Crystal  Symmetry  Functional  Energy separation ΔE to the next valence band [eV]
Cl6HgSr  P-1  r2SCAN+rVV10  0.22
AsHLi2Sr  Cmcm  DFT-r2SCAN  0.00
alpha-Li4O8P2Zn  -  DFT-r2SCAN  0.00
GaNbO4  Pnc2  DFT-r2SCAN  0.24
Al2Ba3N4  Pnna  DFT-r2SCAN  0.00
CNa2O3  C2/m  DFT-r2SCAN  0.03
Bi2GaInO6  P21/c  DFT-r2SCAN  0.00
Ca2S3Sn  P-3m1  DFT-r2SCAN  1.35
C15H17N3  P-1  r2SCAN+rVV10  0.02
As2Sr2Zn  Ibam  r2SCAN+rVV10  0.00
BiF5Pb  P1  DFT-r2SCAN  0.70
C4H2CdN2O2  C2/c  r2SCAN+rVV10  0.00
I2O2Sr3  C2/m  r2SCAN+rVV10  0.30
Br3CTh2  C2/m  r2SCAN+rVV10  1.91
ClLa6N3S4  Pnma  DFT-r2SCAN  0.00
beta2-F6Na2Th  -  DFT-r2SCAN  0.00
C6H9ClN2O6P2  P-1  r2SCAN+rVV10  0.12
RbAgYF5  C2/c  DFT-r2SCAN  0.00
BaSrHgAs2  Cmc21  r2SCAN+rVV10  0.12
GePb2SrTe4  P2/m  r2SCAN+rVV10  0.57
LiMg6O8Sc  P4/mmm  DFT-r2SCAN  0.03
I3RhTe6  R-3c  r2SCAN+rVV10  0.00
Ca2B2O5  P-1  DFT-r2SCAN  0.52
Na2Se3  Pnma  DFT-r2SCAN  0.00